Computed values

Crystal	Space group	Method	Result
C6H16Cl2GeP2	C2/c, monoclinic	r²SCAN+rVV10	principal component of the electric field gradient at the germanium site 16.1 ×10²¹ V/m²; EFG asymmetry parameter η at the Ge site 0.95; abs(CQ) for Ge 76.4 MHz; position of the highest-frequency peak in the germanium NQR spectrum 11.8 MHz; principal component of the electric field gradient at the phosphorus site -3.81 ×10²¹ V/m²; EFG asymmetry parameter η at the P site 0.17
Ag3Sb3O6(PO4)2	P2_1/c, monoclinic	r2SCAN meta-GGA	hole mass along an axis tilted 6° from [10−1] 9.9 m_0; hole eff. mass (b direction) 15 m_0; hole effective mass mh* at 28° from the (100) normal 16 m_0